Within a mean-field microkinetic model on optB88-vdW//rev-vdW-DF2 (worse than guessing on published processes), thermal-mode ALD Ir on Ir(111) (precursor: Ir(CH2CHCH2)3, co-reactant: N2O) (doses: 10 Pa for 2 s then 100 Pa for 10 s, with 5 s purges) (remark: this model missed its lab check; the precursor already loosens a ligand as it lands; the model has no sink for the precursor's carbon, so any that stays limits growth; unlimited, CVD-like growth from an endless supply of gas, with solid C favoured; the outcome rests on a by-product's vapour pressure, which is very unsure) is found to have a net Ir GPC at 400 °C of 0.56 atoms/nm².